Compound & Space group & System & Functional & Remark & Result \\
\hline
Si-site-doped SiGe (F-43m) with 7.3×10²⁰ Zn atoms per cm³ (3.12% of that sublattice) & - & periodically doped ordered alloy, neutral impurities, r2SCAN cell parameters from before doping, excluding SOC & HSE06 on r2SCAN geometries & not checked against measurements & energy of the lowest VBM-derived level in the doped crystal relative to the undoped VBM -0.641 eV; Bloch spectral weight of the lowest level of the split VBM 17 %; doping-induced shift of the second-lowest VBM-derived level 0.314 eV; second-lowest-sublevel spectral weight of the split valence band edge E$_{v}$ 82 % \\
AlH2(MeCp) adsorbed on Al-terminated D023-ZrAl3(110) & - & - & RPBE//rev-vdW-DF2 & the same calculation in rev-vdW-DF2 missed its lab check on binding energies & harmonic Gibbs free energy of adsorption at 10 Pa and 200 °C -0.09 eV; harmonic Gibbs free energy of adsorption at 10 Pa and 300 °C 0.20 eV; harmonic Gibbs free energy of adsorption at 10 Pa and 400 °C 0.50 eV \\
diamond cubic Si & Fd-3m & Al on Si's site next to a vacancy of Si, in its lowest form at each charge & hybrid DFT (HSE06) & the spin is unsure & Ω$_{rel}$ for q = -1 with E$_{F}$ at the valence-band maximum -20.2 Å^3; relaxation volume in charge state -1 with the Fermi level at the conduction band minimum -17.3 Å^3; strain derivative of the defect formation energy, dE_f/dε, for biaxial tension in the (001) plane, q = -1, E$_{F}$ at the VBM 155 meV/%; dE_f/dε for uniaxial stress ∥ [110] (ε > 0 in tension, q = -1, E$_{F}$ = E$_{VBM}$, min. over orientations) 12 meV/%; maximum strain derivative of the defect formation energy over orientations, uniaxial tension along [110], charge state -1, Fermi level at the VBM 133 meV/% \\
ZnF$_{2}$(101) & - & reaction Zn* + F* + HCl(g) → ZnCl* + HF(g) at a top Zn atom (originally bonded to 5 F), 1.32 nm² surface cell & HSE06-D3(BJ)//r2SCAN+rVV10 & not checked against measurements & reaction energy for uptake of the ligand -0.50 eV \\
gas-phase ion-pair formation e⁻ + SbH(iPr)2 → Sb(iPr)2⁺ + H⁻ + e⁻ & - & - & ωB97M-V//ωB97X-D3(BJ) & not checked against measurements & thermochemical threshold E$_{th}$(0 K) 9.12 eV \\
oxidation of the Si-H bond of Si(SiH$_{3}$)F$_{2}$-H by peracetic acid in HF-containing aqueous solution, Si(SiH$_{3}$)F$_{2}$-H modelling Si & - & 3 additional explicit water molecules, 1 M preassociated etchant, stepwise oxidation & ωB97M-V/SMD//B3LYP-D4 & this method missed its lab check; in ωB97M-V/SMD it lies below a neighboring minimum, so is no barrier from that side & ΔG‡(TS1) relative to separated reactants (Si–O formation + 3 H transfers, 25 °C) 35.6 kJ/mol \\
outward diffusion of fluorine at the Mo/Si-terminated tetragonal MoSi$_{2}$(110) surface & - & the most weakly bound atom of an adsorbed layer of 5.6 F atoms/nm² (3 per cell), with the others left on the surface, from its most stable site 2.15 to 4.3 Å deep to that on the surface & r2SCAN+rVV10 on rescaled rev-vdW-DF2 geometries & not checked against measurements; run without spin, though it may be magnetic; metastable, as a structure with a displaced host atom lies over 1 eV lower; a lower route may have been missed; the saddle leads to a state with a displaced host atom; not the effective barrier, as the route passes a lower minimum that would trap the atom & energy of the saddle point relative to the starting site, without zero-point energy 0.20 eV \\
ZnO (P63mc) with P on 6.25% of the Zn sites (2.6×10²¹ cm⁻³) & - & periodic array of neutral dopants, at the undoped r2SCAN lattice, site symmetry m, no spin-orbit coupling & HSE06 on r2SCAN geometries & not checked against measurements; the valence band edge is ill-defined & calculated P p gap-level centroid, E − E$_{VBM}$ 0.36 eV; calculated lowest energy of the P-derived p level in the gap, relative to the valence band maximum 0.25 eV; calculated upper bound of the P p-derived gap state, referenced to the valence band edge 0.43 eV; occupation of the in-gap P p state 100 %; P site projection of the P p impurity level in the gap 30 % \\
Al(CH$_{3}$)$_{3}$Cl* → Al(CH$_{3}$)$_{2}$Cl* + CH$_{3}$* on Ni(111) & - & - & RPBE//rev-vdW-DF2 & this method puts whole depositions too far uphill; a bond is so stretched that an adsorbate may be little more than its pieces; a pose with a barely broken bond is lower & surface reaction energy ΔE, each adsorbate in its own cell -0.33 eV \\
monoclinic (P21/c) HfO2 with Sc on 6.25% of the cation sites and V on 6.25% of the cation sites & - & stress-free, one quasi-random Hf28Sc2V2O64 cell & r2SCAN+rVV10 & not checked against measurements & Hill bulk modulus, B$_{H}$ 168 GPa; G$_{H}$ 88 GPa \\
splitting of surface-bound Si$_{2}$H$_{6}$ into 2 surface-bound SiH$_{3}$ fragments on molybdenum(321) with a pre-existing silicon coverage of 5.4 atoms per nm² & - & surface cell area 1.11 nm² & harmonic transition-state theory on rev-vdW-DF2 & this method missed its lab check on clean surfaces' barriers; an adsorbate has partly split; it may split as it lands; the barrier may be far too high, as the top wasn't joined to the reactant; no saddle, as the path falls straight to the products; further bonds break past the saddle & log10 k$_{fwd}$ (s⁻¹) at 200 °C 3.4; log10 k$_{fwd}$ (s⁻¹) at 300 °C 5.0; log10 k$_{fwd}$ (s⁻¹) at 400 °C 6.1 \\
clean InAs (110) facet & - & reaction AsH3(g) → AsH2* + H* (dissociative adsorption; AsH2 goes to the In atom and H to the As atom) at two bonded surface atoms (bare In and bare As), 1.57 nm² surface cell & ωB97M-V//r2SCAN+rVV10 & not checked against measurements & E$_{ads}$ of the unreacted molecule (negative = bound) -0.62 eV; E(product) − E(separated reactants) -0.72 eV \\
wurtzite GaN with Li on 8.33% of the cation sites and Ti on 16.7% of the cation sites & - & stress-free, one quasi-random Ga36Ti8Li4N48 cell & DFT (r2SCAN) & not checked against measurements & piezoelectrically stiffened longitudinal sound velocity along the c axis 7.55 km s⁻¹ \\
rocksalt MgO & - & Mg vacancy defect neighboring a Ga-on-Mg substitution, most stable configuration of each charge state & DD-r2SCAN & not checked against measurements & charge-state transition level (0/−1) referenced to the VBM 1.85 eV; linear pressure coefficient of ε(0/-1) − E$_{VBM}$ 2 meV/GPa; pressure coefficient of the (0/-1) transition level relative to the conduction band, as depth below the CBM 62 meV/GPa \\
amorphous In-Ga-Zn oxide (In:Ga:Zn = 4:1:1) & - & In atom (bonded to 5 O; 3.91 Å from the defect) at an O vacancy (charge 0; the missing O was bonded to 3 In and 1 Zn; nearest metals In at 1.9 Å, In at 2.2 Å, Zn at 2.5 Å, In at 2.6 Å and Ga at 3.2 Å) & DFT (r2SCAN) & such values missed their lab check, which had only other elements; a learned potential made the glass & ¹¹⁵In C_Q 170 MHz; asymmetry η$_{Q}$ of the quadrupole coupling tensor 0.16 \\
reaction Al(C$_{2}$H$_{5}$)$_{2}$* + CuCl* → Al(C$_{2}$H$_{5}$)$_{2}$Cl* + Cu* on Al/Cu-terminated η2-CuAl(001) (axes b < c < a) & - & - & rev-vdW-DF2 & this method puts whole depositions too far uphill & surface reaction energy ΔE, each adsorbate in its own cell 0.05 eV \\
alpha-Al$_{2}$O$_{3}$ & #167 & O vacancy defect neighboring a C-on-O substitution, total spin moment of 0 μB in the +2 charge state and 1 μB in the +1 charge state, with a metastable structure in the +2 charge state & hybrid DFT (HSE06) & - & configuration-coordinate difference ΔQ between the q = +2 and q = +1 equilibrium geometries 4.38 amu^½ Å; largest atomic displacement between the +2 and +1 charge states 0.74 Å \\
Ti$_{2}$CN & #141 & Ge-on-N substitution, ordered alloy & optB86b-vdW on r2SCAN geometries & not checked against measurements & dissolution energy of Ge with bulk Ge and N$_{2}$ as reference states 6.36 eV \\
wurtzite GaN & - & Fe-on-Ga substitution neighboring a Ca-on-Ga substitution, most stable configuration of each charge state & HSEsol & not checked against measurements & charge-state transition level (0/−1) referenced to the VBM 0.82 eV; linear pressure coefficient of ε(0/-1) − E$_{VBM}$ 10 meV/GPa; pressure coefficient of the (0/-1) transition level relative to the conduction band, as depth below the CBM 27 meV/GPa \\
isolated slab with 8 metal-atom layers built from bulk ferroelectric Pca21 HfO$_{2}$ in the (101) orientation & - & in-plane lattice biaxially strained by +1.5%, c is the polar axis, negative face decorated with H⁺ and positive face with OH⁻, each at 1 per 37 Å² & r2SCAN+rVV10 & not checked against measurements; the bare film is only metastable & reaction energy ΔE per +/− charge pair deposited on the surfaces of the adsorbate-free slab, with H$_{2}$O as reactant (negative if downhill) -3.156 eV \\
amorphous Zn2SiO4 & - & reaction Zn-O + H2 → Zn-H + H-O of one molecule with one Zn-O bond, at one 3.36 Å bond picked for a low transition state, with the attacked Zn bonded to 3 O, and the leaving O to 1 Si and 2 Zn at angles of 65°, 113° and 139° to the bond & rev-vdW-DF2 on r2SCAN+rVV10 geometries & not checked against measurements; a learned potential made the glass; other bonds change too; the search is unsure in glasses with a metal; counted from a lower form of the glass & energy of the unreacted molecule adjacent to the bond vs. the isolated molecule and guest-free glass -0.21 eV \\
H-Ge(110) surface with each top Ge atom singly terminated & - & etch step (*Ge)(*GeH)2GeH + N2O(g) → (*Ge)(*GeH)GeH-O-*GeH + N2(g) (N2O inserting O into the Ge-Ge chain bond), 1.36 nm² surface cell & rev-vdW-DF2//r2SCAN+rVV10 & not checked against measurements & adsorption energy ΔE$_{ads}$ of the unreacted species (more negative = more strongly bound) -0.14 eV; E(separated products) − E(separated reactants) -2.09 eV \\
a-In–Ga–Zn–O with cation ratio In:Ga:Zn = 2:3:1 & - & O atom (bonded to 2 In and 1 Ga; to 3 In and 1 Ga without the defect; 2.95 Å from the defect) at interstitial H (charge +1; as a hydroxyl; nearest metals Ga at 2.4 Å, Ga at 2.5 Å, In at 2.7 Å, Ga at 2.9 Å and Ga at 3.0 Å) & LAK on r2SCAN geometries & such values missed their lab check; a learned potential made the glass & oxygen-17 quadrupolar coupling C_Q 3.07 MHz \\
α-cristobalite SiO$_{2}$ (101) with silanol number α$_{OH}$ = 4.9 nm⁻² (single silanols) & - & C atom (in C9H17N2O3Zr; bonded to H, 2 C and Zr; C-C 1.38 to 1.42 Å, C-Zr 2.53 Å) of the adsorbed product of the step O-Zr(C5H5)(NMe2)2* + O3 → O-Zr(NMe2)2(C5H5O3)* (earlier: ZrCp(NMe2)3 binds at O-H and loses NMe2 as HNMe2), adsorbate coverage of 0.61 per nm² & r2SCAN+rVV10 & the product may have lower forms & length of the C–H bond 1.08 Å; height z (z = 0 at the top heavy atom of the adsorbate-free surface) 3.4 Å \\